DFT results

* Cu3VO4 (C2/c): DFT-r2SCAN formation energy -1.36 eV per atom
* rhombohedral Fe4 K2 O10 U1 (R3, No. 146): r2SCAN+U calculated band gap 1.76 eV
* monoclinic Al1 La2 Mo1 O6 (P21/c, No. 14): DFT-r2SCAN largest atomic moment 1.56 μB, magnetisation 0.00 T, lead of parallel spins over the best other order -11 meV per magnetic atom
* triclinic ordered PtBr0.5Cl1.5 (P1, No. 1): r2SCAN+D4 calculated band gap 1.22 eV